First-principles data

interface between NiP and InGaAs2(001) / r2SCAN / interface energy 1.08 J/m²
Rh2Si on InGaP2(001) / r2SCAN / interface energy 0.80 J/m²
TaSi2 on Si(110), with segregated Cl / r2SCAN / interface energy 1.50 J/m²
interface between IrSi and ZnO(000-1) / r2SCAN / interface energy -0.83 J/m²